Computed values

| compound | case | method | remark | energy of the transition state relative to the gas-phase reactant [eV] |
|---|---|---|---|---|
| Ru(dmbd)(CO)₃* → Ru(CH₃C(CH)C(CH₂)CH₃)(CO)₃* + H* step on a ruthenium(0001) surface precovered with 7.5 NH per nm² | 1.59 nm² cell, dmbd: 2,3-dimethylbutadiene | optB88-vdW//rev-vdW-DF2 | the same calculation in rev-vdW-DF2 missed its lab check on clean surfaces' barriers; the layer has a lower arrangement that the search missed | -1.70 |
| dissociation of adsorbed H₂O to adsorbed OH and H on Ir(211) with 1.6 preadsorbed acetylacetonate ligands per nm² | 1.82 nm² cell, acac: acetylacetonate | optB88-vdW//rev-vdW-DF2 | the same calculation in rev-vdW-DF2 missed its lab check on clean surfaces' barriers; the layer has a lower arrangement that the search missed; counts from the reactant's rearranged layer; the top may be too high, as its layer is in a higher form than the reactant's; the search may have missed a lower arrangement of the layer; any barrier to entering the layer is left out | -0.04 |
| reaction Ti(C6H6)2* → Ti(cyclo[CCHCHCHCHCH])(C6H6)* + H* on Si-terminated C54-TiSi2(111) precovered with 13.2 H per nm² | cell cross-section 1.82 nm^2 | rev-vdW-DF2 | this method missed its lab check on clean surfaces' barriers; the layer has a lower arrangement that the search missed; the surface itself rearranges; counts from the reactant's rearranged layer; the search may have missed a lower arrangement of the layer; may include a further rebuilding of the surface; any barrier to entering the layer is left out | 0.16 |
| reaction MoH2Cp2* → MoHCp2* + H* on Si-terminated tetragonal MoSi2(112) precovered with 7.3 H per nm² | cell cross-section 1.65 nm^2 | RPBE//rev-vdW-DF2 | the surface itself rearranges; any barrier to entering the layer is left out | 0.75 |
| the reaction Mo(PhEt)2* → Mo(PhEt)* + PhEt* on Mo(110) precovered with 4.6 NH per nm² | 1.75 nm² cell, PhEt: ethylbenzene | rev-vdW-DF2 | this method missed its lab check on clean surfaces' barriers; the path may rise further; any barrier to entering the layer is left out; only an estimate, as no saddle converged | -0.21 |
| dissociative step Si₂Cl₆* → 2 SiCl₃* on the Si-terminated NbSi₂(10-12) slab precovered to 5.2 Br nm⁻² | cell cross-section 1.53 nm^2 | rev-vdW-DF2 | this method missed its lab check on clean surfaces' barriers; the barrier may be too low, as DFT didn't follow the whole path | 0.97 |
| reaction Rh(CH2CHCHCH2)(Cp)* → Rh(Cp)* + CH2CHCHCH2* on Rh(211) precovered with 7.9 NH per nm² | cell cross-section 1.78 nm^2 | RPBE//rev-vdW-DF2 | - | 2.36 |
| reaction Cu(Me-amd)* → Cu* + Me-amd* on Al-terminated θ-CuAl2(001) precovered with 16.4 H per nm² | 1.46 nm² cell, Me-amd: N,N'-dimethylacetamidinate | rev-vdW-DF2 | this method missed its lab check on clean surfaces' barriers; the saddle has no imaginary mode on a rigid slab; the surface itself rearranges; the layer rearranges into a higher form than its reference, and a lower one may exist; the search may have missed a lower arrangement of the layer; may include a further rebuilding of the surface | -4.15 |